DFT results

tetragonal barium iron tantalate in P4/mmm, No. 123 was studied in MACE-MPA-0 (machine-learned potential) (remark: not the ground state), where its shear modulus (Hill average) equals 80.89 GPa, its Young's modulus (Hill average) equals 203.8 GPa, its elastic constant C11 equals 271.9 GPa, its elastic constant C12 equals 95.58 GPa, its elastic constant C13 equals 92.93 GPa and its elastic constant C33 equals 186.1 GPa.
Within r²SCAN, vacancy-ordered double perovskite Rb2WCl6 in Fm-3m (-2% biaxial strain in the (111) plane) is found to have a theoretical band gap of 0.00 eV.